Computed values

r²SCAN gives Sr on In's site in ZnInGaO4 (R3m) a closest strontium–oxygen distance, charge state +1 of 2.37 angstrom and a Δr(Sr) from the lattice site, q = +1 of 0.27 angstrom.
DD-RSH-CAM gives Sr_Ti in tetragonal perovskite PbTiO3 a closest strontium–oxygen distance, charge state 0 of 2.33 angstrom, a Δr(Sr) from the lattice site, q = 0 of 0.22 angstrom, a closest strontium–oxygen distance, charge state -2 of 2.26 angstrom and a Δr(Sr) from the lattice site, q = -2 of 0.23 angstrom.
DD-RSH-CAM gives Sr_Ga in corundum-type Ga2O3 a closest strontium–oxygen distance, charge state +3 of 2.26 angstrom, a Δr(Sr) from the lattice site, q = +3 of 0.65 angstrom, a closest strontium–oxygen distance, charge state +1 of 2.24 angstrom, a Δr(Sr) from the lattice site, q = +1 of 0.52 angstrom, a closest strontium–oxygen distance, charge state -1 of 2.20 angstrom and a Δr(Sr) from the lattice site, q = -1 of 0.38 angstrom.